Calculated properties

amorphous InGaZnO4 of low density (5.53 g/cm³), H atom (of a hydroxyl; nearest O at 0.967 and 2.27 Å; its O has Zn at 1.96 Å (which has 5 O), In at 2.12 Å (4 O)) at interstitial H (charge -1; as a hydroxyl; nearest metals Zn at 2.4 Å, Ga at 2.5 Å, In at 2.5 Å, In at 2.8 Å and Ga at 3.2 Å) by LAK on r²SCAN geometries (remark: such values missed their lab check, which had only other elements; a learned potential made the glass; metals trap two of the electrons, and in HSE06 such forms are almost never as stable as charge +1; includes a lasting rearrangement of the glass) -> ²H quadrupolar coupling constant (C_Q) 0.295 MHz, asymmetry parameter η of the electric field gradient tensor 0.03
amorphous In-Ga-Zn oxide (In:Ga:Zn = 1:1:4), H atom (neighbours Zn at 1.65 Å (which has 3 O), Zn at 1.87 Å (4 O); nearest O at 2.53 and 2.72 Å) at interstitial H (charge -1; as H on metal; nearest metals Zn at 1.6 Å, Zn at 1.9 Å, Zn at 2.6 Å, Zn at 2.8 Å and Zn at 2.9 Å) by r²SCAN (remark: such values missed their lab check, which had only other elements; a learned potential made the glass; usually not the lowest form at this charge; includes a lasting rearrangement of the glass) -> ²H quadrupolar coupling constant (C_Q) 0.055 MHz, asymmetry parameter η of the electric field gradient tensor 0.27
amorphous In-Ga oxide (In:Ga = 3:1), H atom (neighbours Ga at 1.54 Å (which has 3 O); nearest O at 2.46 and 2.63 Å) at interstitial H (charge -1; as H on metal; nearest metals Ga at 1.5 Å, Ga at 3.0 Å, In at 3.0 Å, Ga at 3.1 Å and Ga at 3.2 Å) by LAK on r²SCAN geometries (remark: such values missed their lab check, which had only other elements; a learned potential made the glass; usually not the lowest form at this charge) -> ²H quadrupolar coupling constant (C_Q) 0.088 MHz, asymmetry parameter η of the electric field gradient tensor 0.03
amorphous oxide of In and Zn in the atomic ratio 1:3, H atom (neighbours Zn at 1.69 Å (which has 3 O), Zn at 1.79 Å (3 O); nearest O at 2.84 and 2.84 Å) at an O vacancy holding one H (charge +1; as H on metal; the missing O was bonded to 1 In and 3 Zn; nearest metals Zn at 1.9 Å, Zn at 2.0 Å, In at 2.3 Å, Zn at 2.4 Å and Zn at 3.1 Å) by r²SCAN (remark: such values missed their lab check, which had only other elements; a learned potential made the glass; the sign means little, as η is near 1) -> ²H quadrupolar coupling constant (C_Q) 0.036 MHz, asymmetry parameter η of the electric field gradient tensor 0.94
amorphous oxide of In and Zn in the atomic ratio 1:1, H atom (neighbours Zn at 1.65 Å (which has 3 O), In at 1.94 Å (5 O); nearest O at 2.43 and 2.53 Å) at interstitial H (charge -1; as H on metal; nearest metals Zn at 1.6 Å, In at 1.9 Å, Zn at 2.4 Å, Zn at 2.7 Å and In at 2.8 Å) by r²SCAN (remark: such values missed their lab check, which had only other elements; a learned potential made the glass; usually not the lowest form at this charge) -> ²H quadrupolar coupling constant (C_Q) 0.048 MHz, asymmetry parameter η of the electric field gradient tensor 0.54
amorphous indium gallium zinc oxide with an atomic ratio of In:Ga:Zn = 2:2:1, H atom (of a hydroxyl; nearest O at 1.020 and 1.54 Å; its O has In at 2.16 Å (which has 5 O), In at 2.24 Å (6 O), In at 2.30 Å (6 O)) at interstitial H (charge +1; as a hydroxyl; nearest metals In at 2.3 Å, In at 2.6 Å, In at 2.7 Å, In at 2.7 Å and Ga at 3.0 Å) by LAK on r²SCAN geometries (remark: such values missed their lab check, which had only other elements; a learned potential made the glass; includes a lasting rearrangement of the glass) -> ²H quadrupolar coupling constant (C_Q) 0.149 MHz, asymmetry parameter η of the electric field gradient tensor 0.07
amorphous indium gallium zinc oxide with an atomic ratio of In:Ga:Zn = 2:1:1, H atom (of a hydroxyl; nearest O at 0.993 and 1.77 Å; its O has Zn at 2.01 Å (which has 4 O), In at 2.29 Å (6 O), In at 2.40 Å (5 O)) at interstitial H (charge +1; as a hydroxyl; nearest metals Zn at 2.3 Å, Zn at 2.3 Å, In at 2.6 Å, Ga at 2.8 Å and In at 3.0 Å) by LAK on r²SCAN geometries (remark: such values missed their lab check, which had only other elements; a learned potential made the glass) -> ²H quadrupolar coupling constant (C_Q) 0.213 MHz, asymmetry parameter η of the electric field gradient tensor 0.04
amorphous indium gallium zinc oxide with an atomic ratio of In:Ga:Zn = 4:2:3, H atom (neighbours In at 1.79 Å (which has 5 O), In at 2.13 Å (3 O), In at 2.30 Å (6 O); nearest O at 2.56 and 2.64 Å) at an O vacancy holding one H (charge -1; as H on metal; the missing O was bonded to 3 In; nearest metals In at 1.7 Å, In at 2.1 Å, In at 2.3 Å, Ga at 3.0 Å and Zn at 3.1 Å) by HSE06 on r²SCAN geometries (remark: such values missed their lab check, which had only other elements; a learned potential made the glass; it may ionize in a larger cell; metals trap two of the electrons, and in HSE06 such forms are almost never as stable as charge +1) -> ²H quadrupolar coupling constant (C_Q) 0.057 MHz, asymmetry parameter η of the electric field gradient tensor 0.36